Computed values

| crystal | symmetry | case | functional | remark | result |
|---|---|---|---|---|---|
| α-zirconium monosilicide | Pnma, orthorhombic | r2SCAN-optimized geometry with lattice parameters b < c < a | HSE06 | - | ballistic conductance per area (across the (001) plane) 0.216 ×10¹⁵ S/m²; ballistic conductance per area (across the (100) plane) 0.226 ×10¹⁵ S/m²; ballistic conductance per area (across the (010) plane) 0.235 ×10¹⁵ S/m²; ballistic conductance per area (across the (110) plane) 0.230 ×10¹⁵ S/m²; ballistic conductance per area (across the (101) plane) 0.226 ×10¹⁵ S/m²; ballistic conductance per area (across the (011) plane) 0.234 ×10¹⁵ S/m² |
| PtSrSi | P2$_1$3, cubic | r2SCAN lattice parameters and atomic positions | LAK | - | ballistic conductance per area (across the (001) plane) 0.173 ×10¹⁵ S/m²; ballistic conductance per area (across the (110) plane) 0.186 ×10¹⁵ S/m²; ballistic conductance per area (across the (111) plane) 0.193 ×10¹⁵ S/m² |
| D022 Pd$_3$Nb | - | r2SCAN lattice parameters and atomic positions | r2SCAN+SOC | - | ballistic conductance per area (across the (001) plane) 0.451 ×10¹⁵ S/m²; ballistic conductance per area (across the (100) plane) 0.587 ×10¹⁵ S/m²; ballistic conductance per area (across the (110) plane) 0.629 ×10¹⁵ S/m²; ballistic conductance per area (across the (101) plane) 0.560 ×10¹⁵ S/m²; ballistic conductance per area (across the (111) plane) 0.610 ×10¹⁵ S/m² |
| SnAuLa | P6$_3$mc, hexagonal | r2SCAN lattice parameters and atomic positions | LAK | its Fermi surface is small, so slight doping could change this greatly | ballistic conductance per area (across the (0001) plane) 0.0258 ×10¹⁵ S/m²; ballistic conductance per area (across the (10-10) plane) 0.0347 ×10¹⁵ S/m²; ballistic conductance per area (across the (11-20) plane) 0.0343 ×10¹⁵ S/m²; ballistic conductance per area (across the (10-11) plane) 0.0333 ×10¹⁵ S/m² |
| Al$_2$Sr$_3$Ge$_2$ | Immm, orthorhombic | r2SCAN-optimized geometry with lattice parameters a < b < c | HSE06 | - | ballistic conductance per area (across the (111) plane) 0.218 ×10¹⁵ S/m² |
| AlNi$_8$Lu$_3$ | P6$_3$/mmc, hexagonal | r2SCAN lattice parameters and atomic positions | LAK | - | ballistic conductance per area (across the (0001) plane) 0.486 ×10¹⁵ S/m²; ballistic conductance per area (across the (10-10) plane) 0.312 ×10¹⁵ S/m²; ballistic conductance per area (across the (11-20) plane) 0.316 ×10¹⁵ S/m²; ballistic conductance per area (across the (10-11) plane) 0.343 ×10¹⁵ S/m² |
| Pb$_5$Ba$_3$ | Cmcm, orthorhombic | geometry optimized at the r²SCAN level, axis convention b < a < c | LAK | - | ballistic conductance per area (across the (111) plane) 0.195 ×10¹⁵ S/m² |
| Cu$_2$YSi$_2$ | I4/mmm, tetragonal | r2SCAN lattice parameters and atomic positions | LAK | - | ballistic conductance per area (across the (001) plane) 0.462 ×10¹⁵ S/m²; ballistic conductance per area (across the (100) plane) 0.451 ×10¹⁵ S/m²; ballistic conductance per area (across the (110) plane) 0.424 ×10¹⁵ S/m²; ballistic conductance per area (across the (101) plane) 0.456 ×10¹⁵ S/m²; ballistic conductance per area (across the (111) plane) 0.431 ×10¹⁵ S/m² |
| La2Sn5 | Cmmm | r2SCAN structure, axes a < c < b | PBEsol | - | ballistic conductance per area (across the (111) plane) 0.314 ×10¹⁵ S/m² |
| beta-Pd$_3$Mg | Pm$\bar{3}$m, cubic | r2SCAN lattice parameters and atomic positions | r2SCAN+SOC | - | ballistic conductance per area (across the (001) plane) 0.853 ×10¹⁵ S/m²; ballistic conductance per area (across the (110) plane) 0.898 ×10¹⁵ S/m²; ballistic conductance per area (across the (111) plane) 0.906 ×10¹⁵ S/m² |
| ZrNiSb | Pnma | r2SCAN structure, axes b < a < c | LAK | - | ballistic conductance per area (across the (001) plane) 0.281 ×10¹⁵ S/m²; ballistic conductance per area (across the (100) plane) 0.431 ×10¹⁵ S/m²; ballistic conductance per area (across the (010) plane) 0.332 ×10¹⁵ S/m²; ballistic conductance per area (across the (110) plane) 0.348 ×10¹⁵ S/m²; ballistic conductance per area (across the (101) plane) 0.386 ×10¹⁵ S/m²; ballistic conductance per area (across the (011) plane) 0.323 ×10¹⁵ S/m² |
| Al$_5$Ni$_2$Zr | I4/mmm, tetragonal | r2SCAN lattice parameters and atomic positions | LAK | - | ballistic conductance per area (across the (001) plane) 0.289 ×10¹⁵ S/m²; ballistic conductance per area (across the (100) plane) 0.513 ×10¹⁵ S/m²; ballistic conductance per area (across the (110) plane) 0.516 ×10¹⁵ S/m²; ballistic conductance per area (across the (101) plane) 0.499 ×10¹⁵ S/m²; ballistic conductance per area (across the (111) plane) 0.509 ×10¹⁵ S/m² |
| AlPtY | Pnma, orthorhombic | geometry optimized at the r²SCAN level, axis convention b < a < c | r²SCAN | - | ballistic conductance per area (across the (111) plane) 0.418 ×10¹⁵ S/m² |
| B2 PtSc | - | r2SCAN lattice parameters and atomic positions | HSE06 | the lattice has imaginary phonons at 295 K in one or more functionals | ballistic conductance per area (across the (001) plane) 0.851 ×10¹⁵ S/m²; ballistic conductance per area (across the (110) plane) 1.01 ×10¹⁵ S/m²; ballistic conductance per area (across the (111) plane) 1.10 ×10¹⁵ S/m² |
| OsScB$_2$ | Pnma, orthorhombic | geometry optimized at the r²SCAN level, axis convention b < a < c | r2SCAN+SOC | - | ballistic conductance per area (across the (001) plane) 0.174 ×10¹⁵ S/m²; ballistic conductance per area (across the (100) plane) 0.184 ×10¹⁵ S/m²; ballistic conductance per area (across the (010) plane) 0.188 ×10¹⁵ S/m²; ballistic conductance per area (across the (110) plane) 0.196 ×10¹⁵ S/m²; ballistic conductance per area (across the (101) plane) 0.182 ×10¹⁵ S/m²; ballistic conductance per area (across the (011) plane) 0.180 ×10¹⁵ S/m² |
| GaCu$_2$Sr | R$\bar{3}$m, rhombohedral | - | r2SCAN+SOC | not checked against measurements | ballistic conductance per area (across the (0001) plane) 0.234 ×10¹⁵ S/m²; ballistic conductance per area (across the (10-10) plane) 0.739 ×10¹⁵ S/m²; ballistic conductance per area (across the (11-20) plane) 0.725 ×10¹⁵ S/m²; ballistic conductance per area (across the (10-11) plane) 0.722 ×10¹⁵ S/m²; ballistic conductance per area (mean over all planes) 0.609 ×10¹⁵ S/m² |
| Zr2Cd | I4/mmm | r2SCAN structure | HSE06 | - | ballistic conductance per area (across the (001) plane) 0.386 ×10¹⁵ S/m²; ballistic conductance per area (across the (100) plane) 0.505 ×10¹⁵ S/m²; ballistic conductance per area (across the (110) plane) 0.560 ×10¹⁵ S/m²; ballistic conductance per area (across the (101) plane) 0.505 ×10¹⁵ S/m²; ballistic conductance per area (across the (111) plane) 0.560 ×10¹⁵ S/m² |
| antiperovskite CdNi$_3$N | - | r2SCAN lattice parameters and atomic positions | LAK | - | ballistic conductance per area (across the (001) plane) 0.564 ×10¹⁵ S/m²; ballistic conductance per area (across the (110) plane) 0.566 ×10¹⁵ S/m²; ballistic conductance per area (across the (111) plane) 0.563 ×10¹⁵ S/m² |
| B1 yttrium monotelluride | - | r2SCAN lattice parameters and atomic positions | HSE06 | without dispersion, so weakly bound layers or chains may lie too far apart; the lattice has imaginary phonons at 295 K in one or more functionals | ballistic conductance per area (across the (001) plane) 0.562 ×10¹⁵ S/m²; ballistic conductance per area (across the (110) plane) 0.629 ×10¹⁵ S/m²; ballistic conductance per area (across the (111) plane) 0.657 ×10¹⁵ S/m² |
| Ru2P | Pnma | r2SCAN structure, axes b < a < c | PBEsol | - | ballistic conductance per area (across the (111) plane) 0.391 ×10¹⁵ S/m² |
| Y$_2$B$_3$C$_2$ | Cmmm, orthorhombic | r2SCAN-relaxed structure, a < c < b | HSE06 | - | ballistic conductance per area (across the (001) plane) 0.462 ×10¹⁵ S/m²; ballistic conductance per area (across the (100) plane) 0.479 ×10¹⁵ S/m²; ballistic conductance per area (across the (010) plane) 0.624 ×10¹⁵ S/m²; ballistic conductance per area (across the (110) plane) 0.492 ×10¹⁵ S/m²; ballistic conductance per area (across the (101) plane) 0.476 ×10¹⁵ S/m²; ballistic conductance per area (across the (011) plane) 0.473 ×10¹⁵ S/m² |
| MnP-type NiSi | Pnma | r2SCAN structure, axes b < a < c | PBEsol | - | ballistic conductance per area (across the (111) plane) 0.621 ×10¹⁵ S/m² |
| Cd$_2$Sr | Imma, orthorhombic | r2SCAN-optimized geometry with lattice parameters a < b < c | HSE06 | - | ballistic conductance per area (across the (001) plane) 0.376 ×10¹⁵ S/m²; ballistic conductance per area (across the (100) plane) 0.389 ×10¹⁵ S/m²; ballistic conductance per area (across the (010) plane) 0.370 ×10¹⁵ S/m²; ballistic conductance per area (across the (110) plane) 0.382 ×10¹⁵ S/m²; ballistic conductance per area (across the (101) plane) 0.389 ×10¹⁵ S/m²; ballistic conductance per area (across the (011) plane) 0.376 ×10¹⁵ S/m² |
| V$_3$B$_4$ | Immm, orthorhombic | - | r2SCAN+SOC | not checked against measurements | ballistic conductance per area (across the (111) plane) 0.802 ×10¹⁵ S/m²; ballistic conductance per area (mean over all planes) 0.798 ×10¹⁵ S/m² |